cubic TiV2O4 in Fd-3m, (130) facet, on: cation by r2SCAN+U -> adsorption energy E_ads of NH3 on a surface metal or metalloid cation -1.44 eV
Ir3Si2 in P-3m1, dilute V solute by PBEsol -> V solution enthalpy -0.48 eV, V dissolution enthalpy under solute-saturated conditions 1.09 eV, V(cell with one V solute) − V(pristine cell) 1.9 Å3
monoclinic PbMg15Te8S8 in C2 by HSEsol -> enthalpy of formation -1.20 eV atom⁻¹
tetragonal Fe5B3 in I4/mcm by r2SCAN -> enthalpy of formation -0.24 eV atom⁻¹
tetragonal Sc4TaRu5 in P4/mmm, (105) facet by r2SCAN -> surface formation energy 2.24 J/m2
tetragonal FeIrO4 in I41md by r2SCAN+rVV10 -> elongation of the crystal's equilibrium form 1.11, Wulff shape flatness 1, dominant facet family's share of the equilibrium crystal shape (ECS) area 33 %, Wulff-averaged surface energy 1.64 J/m2, nanoparticle formation energy (size 5 nm) -1.089 eV atom⁻¹, sphericity Ψ of the equilibrium particle shape 0.948
orthorhombic Nd4O4Se3 in Amm2, (100) facet by r2SCAN -> r²SCAN adsorption energy E_ads of molecularly adsorbed H2 -0.12 eV
tetragonal PbZrO4 in I41/a, (114) facet by r2SCAN -> surface formation energy 1.23 J/m2